Calculated properties

Task: estimate the the RPA on parting layers (on PBEsol's orbitals, with r2SCAN+rVV10's spacing and relaxation) result for AlSiS3 in R-3.
Answer: RPA exfoliation energy 15.7 meV Å⁻²

Q: What does hybrid DFT (HSE06) give for NaAgNi2V2O8 in P-1?
A: The calculated electronic band gap is 3.77 eV.

Task: estimate the DFT (r2SCAN) result for the (121) surface of perovskite NdCuO3 in Pnma.
Answer: surface energy γ 1.27 J/m^2

Task: estimate the DFT (r2SCAN) result for BaAl2O4 in P212121.
Answer: D_calc 4.07 g cm⁻³, decomposition energy ΔE_d (compound minus competing phases) -22 meV atom⁻¹ and cohesive energy of the solid 6.27 eV per atom
As measured, BaAl2O4 (P63) has a density of 3.99 g/cm³.